NaCl-type TbAs, ε = +1% along [110], all other strain components zero | MACE-MPA-0 (machine-learned potential) | energy relative to the unstrained structure 1.070 meV atom⁻¹ | axial stress under uniaxial loading (tensile positive) 1.355 GPa
NiCu [C2/m], ε_[010] = -2.4%, uniaxial | DFT-LDA | lattice parameter along the a axis 8.129 Å | b lattice parameter 2.395 Å | unit-cell parameter c 4.307 Å | mass per unit volume 9.806 g/cm^3 | average nearest-neighbor distance 2.395 Å | distance from nickel to the closest atom in its first coordination shell 2.395 Å
ordered In0.5Al0.5P [R3m], +2% equibiaxial strain in (0001) | PET-OMat-S (machine-learned potential) | energy relative to the unstrained structure 8.562 meV atom⁻¹ | average in-plane stress (σxx + σyy)/2 (tensile > 0) 2.823 GPa
ordered Zr0.25Hf0.75O2 [Cmmm] | B3LYP | calculated band-gap energy 5.76 eV